Computed values

formula; functional; remark; log10 of an upper bound on the reaction probability per collision (100 °C, high-pressure limit); log10 of an upper bound on the reaction probability per collision (200 °C, high-pressure limit); log10 of an upper bound on the reaction probability per collision (300 °C, high-pressure limit); log10 of an upper bound on the reaction probability per collision (400 °C, high-pressure limit)
protonolysis reaction InF3(g) + CH3CH2OH(g) → In(CH3CH2O)F2(g) + HF(g); collision-limit rate theory on ωB97M-V//ωB97X-D3(BJ); "this method missed its lab check on rates; no saddle was found, and the real rate may be far lower; the pair may be trapped as a complex"; -3.0; -2.6; -2.3; -2.1